Simulation summary

monoclinic CdMg3O7Zn3 (#8), neutral magnesium vacancy (VMg) (site 1 of 3), supercell of 28 atoms | vdW-DF2 (remark: doubtful: the run may have ended in a false, metastable or unconverged electronic or spin state) | total spin moment m_s of the cell 2 μB
trigonal Al2CeGe2 (#164), neutral aluminum vacancy (VAl), supercell of 30 atoms | PBEsol | DOS near E_F (about ±0.4 eV) 1.787 states/eV per atom | spin polarisation near the Fermi level 57.62 % | total spin moment m_s of the cell 5.011 μB | largest local spin magnetic moment μ_spin 0.724 μB
rhombohedral I6KLaLiNa (#146) | MACE-MPA-0 (machine-learned potential) | Debye temperature from elastic constants 109.0 K
tetragonal CaLaSe2 (001) (#141), 11.9-Å-thick slab | PBEsol | specific surface energy 0.50 J m-2